Compound, Space group, Method, Total magnetic moment per atom [Bohr magnetons per atom]
hexagonal Y₄Mg₃, P6/mmm, r²SCAN, 0.00
rhombohedral NaGd₂F₇, R3̄m, r²SCAN, 0.00